Computed values

HISS predicts that the (1 1 0) cubic InSnZn surface in #216 (9.3 Å thick layer) has a workfunction of 4.19 eV.

optPBE-vdW predicts that a sheet of SnTiNb2S8 in Cm (2 layers) has a workfunction of 5.99 eV.